| formula | symmetry | system | method | mean atomic volume [Å^3/atom] |
|---|---|---|---|---|
| CuHfPdRh | Pmmm, #47 | - | DFT-PBEsol | 14.6 |
| MgO₆Zn₅ | P3̄m1, #164 | pressure: 3 GPa | hybrid DFT (HSE06) | 9.5 |